Calculated properties

[DD-PBE0 on HSE06 geometries] wurtzite AlN [P63mc], Zn on Al's site next to Zn on Al's site, charge 0, spin 1, about Cs symmetry, nucleus: Zn with 4 N at 1.97 to 2.20 Å, part of the defect, 2.2 Å from the atom with the most spin (remark: sensitive to the k-mesh): ⁶⁷Zn electric quadrupole coupling e²qQ/h = 51.9 MHz, site spin magnetisation (Voronoi-cell integration) = 0.050 electrons
[r²SCAN+rVV10] Ga₂O₃ glass, one Kr atom, at one cell's bottleneck, in a ring of 6 Ga and 6 O atoms, centred 1.23 Å from the nearest atom of the undisturbed glass, closest contact Kr to O 2.53 Å, at the transition state (remark: a learned potential made the glass; bonds of the glass change; a lower path may be missing): krypton partial charge from Bader analysis = 0.02 e, maximum atomic displacement of the glass = 1.54 Å, strain energy of the glass network = 4.28 eV, residual strain energy after gas removal = 0.04 eV